melilite-type V<sub>2</sub>CoK<sub>2</sub>O<sub>7</sub> by r2SCAN+U -> G-modulus 19 GPa, Young's modulus of elasticity 49 GPa
RhAs (Pnma) by r2SCAN meta-GGA -> formation energy -0.52 eV atom⁻¹
CaTiPd6 (P4/mmm) by r2SCAN meta-GGA -> ρ(300 K) for 8 nm × 8 nm wire (r2SCAN, SOC-corrected where applicable) 30.1 μΩ cm, Drude relaxation time at 300 K (r2SCAN, with any spin-orbit correction) 14.7 fs, phonon contribution to the resistivity at 77 K from Ziman's formula with the r2SCAN functional and any spin-orbit coupling (SOC) correction 4.55 μΩ cm, Drude plasma frequency from r2SCAN, SOC-corrected where applicable 3.67 eV, r2SCAN phonon-limited temperature coefficient of resistivity α at 300 K with any correction for spin-orbit coupling 0.352 % per K, resistivity anisotropy ρ<sub>max</sub>/ρ<sub>min</sub> 1.29
MnTi (Pm-3m) by r2SCAN meta-GGA -> cell volume per atom 13.9 Å^3/atom